Calculated properties

At the r2SCAN meta-GGA level, a chalcopyrite copper aluminum disulfide(110) slab (film 5.6 angstroms in thickness) shows an electron affinity (EA) of 4.5 eV.
At the vdW-DF2 level, a 2D sheet of WMoTe4 (Cm) (N = 3 layers) (remark: doubtful) shows an electron affinity (EA) of 4.1 eV.
According to PBE+D3, a 2D sheet of As2Te3 (arsenic telluride) (C2/m) (1 layer thick) has an electron affinity (EA) of 4.1 eV.
According to GGA-PBE, S on the Se site (next to 3 Sb) in a sheet of Bi2Sb4Se6Te3 (1/12 substitution) (remark: doubtful) has an electron affinity (EA) of 4.8 eV.
At the WC level, a (010)-oriented surface of cotunnite (lead chloride) (Pnma) (film 9.0 angstroms in thickness) shows an electron affinity (EA) of 3.7 eV.
According to HSEsol, a 2D sheet of SnPtS2TeSe has an electron affinity (EA) of 4.6 eV.
According to HSE06@PBE, a GaAl4As5(010) slab (Cm) (film 6.0 angstroms in thickness) has an electron affinity (EA) of 4.7 eV.
At the DFT-LDA level, the (010) surface of monoclinic Ga2S3 (Cc) (6.3 Å film) shows an electron affinity (EA) of 4.7 eV.
According to vdW-DF-cx, a 2D sheet of In2TeSe (Cm) (1 layer thick) (remark: doubtful) has an electron affinity (EA) of 4.0 eV.
At the GGA-PBEsol level, a (10-10)-oriented surface of InN (indium nitride) (film 6.2 angstroms in thickness) shows an electron affinity (EA) of 4.6 eV. In experiments on InN (P63mc), the electron affinity is 5.8 eV (approximate value).
At the r2SCAN meta-GGA level, a (010)-oriented surface of Na2SeO4 (sodium selenate) (Fddd) (film 10.4 angstroms in thickness) shows an electron affinity (EA) of 3.4 eV.
At the GGA-PBEsol level, a GaAl4P5(100) slab (I-4) (film 8.6 angstroms in thickness) shows an electron affinity (EA) of 4.9 eV.
According to GGA-PBEsol, a (010)-oriented surface of PbSO3 (lead sulfite) (P2_1/m) (film 8.0 angstroms in thickness) has an electron affinity (EA) of 3.5 eV.
According to HSE06@PBE, a 2D sheet of rhombohedral molybdenum disulfide (N = 5 layers) (remark: doubtful) has an electron affinity (EA) of 3.8 eV. In the lab, MoS2 (P63/mmc) shows an electron affinity of 4 eV.
According to GGA-PBE, the (001) surface of SnGeSi (C2/m) (10.6 Å film, hydrogen-capped) has an electron affinity (EA) of 3.6 eV.
According to r2SCAN meta-GGA, a Li2AgP(0001) slab (P6_3/mmc) (film 11.5 angstroms in thickness) has an electron affinity (EA) of 2.0 eV.
According to r2SCAN meta-GGA, an In3PAsSb(100) slab (Imm2) (film 4.4 angstroms in thickness) has an electron affinity (EA) of 3.7 eV.
According to PBE0@PBE, a 2D sheet of Bi4SeTe5 (Pm) (1 layer thick) (remark: doubtful) has an electron affinity (EA) of 4.1 eV.
According to PW91, a Ti2N2O(010) slab (Cmc2_1) (film 6.1 angstroms in thickness) has an electron affinity (EA) of 2.4 eV.
At the RPBE level, a (010)-oriented surface of baddeleyite (zirconia) (film 7.9 angstroms in thickness) shows an electron affinity (EA) of 1.0 eV. In experiments on ZrO2 (phase not stated), the electron affinity is 2.4 eV.
At the MS2 level, a tetragonal barium peroxide(001) slab (film 10.4 angstroms in thickness) shows an electron affinity (EA) of 1.8 eV.
According to PBE+D3, a 2D sheet of Sn3S2Te3Se (remark: doubtful) has an electron affinity (EA) of 5.3 eV.
According to HSEsol, a 2D sheet of As2Se3 (arsenic triselenide) has an electron affinity (EA) of 3.6 eV.
According to r2SCAN meta-GGA, a sheet of 1T-PtSe2 (P-3m1) (1 layer) has an electron affinity (EA) of 4.4 eV.